Calculated properties

We ran r2SCAN+rVV10 on the (110) surface of MgS (F-43m) and found that its electron affinity at the semilocal level is 2.72 eV and its ionization potential (semilocal DFT) is 6.83 eV. We ran the study of doping limits (r2SCAN, against HSE06's band edges) on Na2PtSe2 (Cmc21) and found that its n-type doping limit (E_CBM − EF) is 0.247 eV and its E_pin(p-type) − E_VBM is -0.58 eV. We ran DFT-r2SCAN on FeCo4Al3 (Im-3m) and found that its mean atomic volume is 11.3 A^3/atom. We ran DFT-r2SCAN on ordered AgGaSe0.5S1.5 (C2) and found that its G is 19 GPa and its elastic modulus (E) is 52 GPa.